formula & space group & system & theory & remark & defect formation energy [eV] \\
\hline
Mg7ZnO8 & C2/m, monoclinic & neutral O monovacancy (site 1 of 4), 32-site supercell, all Δμ = 0 relative to the elemental phases & DFT-PBE & - & 6.67 \\
GeSiCSn & P3m1 & neutral Sn vacancy, 36-atom cell, from the pure elements & DFT (LDA) & - & 3.52 \\
WGeSi & I4mm, tetragonal & neutral H interstitial, 27-site supercell, all Δμ = 0 relative to the elemental phases & PET-OMAD-S (machine-learned potential) & - & 1.01 \\
Cd5Zn5S2Te8 & P1, triclinic & neutral Zn monovacancy (site 5 of 5), 40-site supercell, all Δμ = 0 relative to the elemental phases & DFT-r2SCAN & doubtful & 2.42 \\
ZnSiO3 (zinc metasilicate) & C2/m, monoclinic & neutral Zn on the Si site, 30-site supercell, all Δμ = 0 relative to the elemental phases & MACE-MPA-0 (machine-learned potential) & - & 7.08 \\
Ti4Co7Ge6 & Im-3m, cubic & neutral Ge on the Co site (4-fold site), 34-site supercell, all Δμ = 0 relative to the elemental phases & MACE-MPA-0 (machine-learned potential) & - & 1.29 \\
GaAlAs2 & P1, triclinic & neutral Ga on the Al site (site 1 of 2), 36-site supercell, all Δμ = 0 relative to the elemental phases & PET-OMat-S+D3(BJ) (machine-learned potential) & - & 0.24 \\
low-temperature lithium arsenate & - & neutral O monovacancy (site 1 of 3), 32-site supercell, all Δμ = 0 relative to the elemental phases & MACE-MPA-0+D3(BJ) (machine-learned potential) & - & 3.62 \\
Hf3As2S3 & P-62m, hexagonal & neutral As on the S site, 24-site supercell, all Δμ = 0 relative to the elemental phases & MACE-MPA-0 (machine-learned potential) & - & 1.78 \\
HfPtS2Se2 & Pm, monoclinic & neutral S on the Pt site, 24-site supercell, all Δμ = 0 relative to the elemental phases & DFT (LDA) & doubtful: it includes the strain energy of another functional's geometry & 1.83 \\
α-germanium nitride & - & neutral N monovacancy (site 1 of 4), 28-atom supercell, N-rich conditions & MACE-MPA-0 (machine-learned potential) & - & 1.91 \\
tetragonal iron telluride & - & neutral Fe monovacancy, 32-atom supercell, Te-rich conditions & PET-OMat-S (machine-learned potential) & doubtful: it includes the strain energy of another functional's geometry & 0.75 \\